Formula	Space group	System	Functional	Remark	Result
HfTiSb	I4/mmm, #139	-	r2SCAN	-	atomic volume 20.1 Å^3/atom
Sr3ZnIn8I32	P1	-	optB86b-vdW	-	magnetization M 0.00 Bohr magnetons per atom
Ge2NbOF7	P21, #4	-	HSE06	-	calculated Eg 4.56 eV
NaCuZnSiS4	I-4	-	r2SCAN	-	volumetric mass density 3.23 g/cm3; energy relative to competing phases 27 meV per atom; cohesive energy per atom 3.75 eV/atom
Sr2SiAs2TeO12	C2/m	-	HSE06	-	calculated Eg 5.16 eV
CaAu3Cd2	P63/mmc	(10-14) surface	r2SCAN	perhaps lowered by a distortion	surface energy σ 0.78 J m-2
BaZr2GeO	P4/nmm	-	r2SCAN	-	volumetric mass density 6.50 g/cm3; energy relative to competing phases 194 meV per atom; cohesive energy per atom 5.50 eV/atom; total density of states (TDOS) at EF 0.63 per eV per atom
Ac2C2N	C2/m, #12	-	r2SCAN+rVV10	-	formation enthalpy -0.64 eV/atom